Formula & Case & Theory & Remark & ⁵¹V quadrupolar coupling constant [MHz] \\
\hline
4H-SiC & complex of vanadium substituting for Si and Mg substituting for Si, 4H polytype, charge +1, spin 1, on the hexagonal site of Si and the quasi-cubic site of Si, about Cs symmetry, nucleus: V with 4 C at 1.82 to 1.97 Å, part of the defect, 3.82 Å from the atom with the most spin & r2SCAN on HSE06 geometries & not checked against measurements & 2.17 \\